First-principles data

crystal, space group, case, method, remark, "ordering energy by a learned potential's cluster expansion, scaled to DFT [meV per atom]"
spinel cobalt gallate, -, pair: Co Ga, "PET-OMATPES, in a cluster expansion on structures that the potential relaxed and DFT didn't", not scaled to DFT, 27
rhombohedral Sc3Rh4Cu, No. 166, pair: Cu Sc, "PET-MAD, in a cluster expansion on structures that the potential relaxed and DFT didn't", not scaled to DFT, 17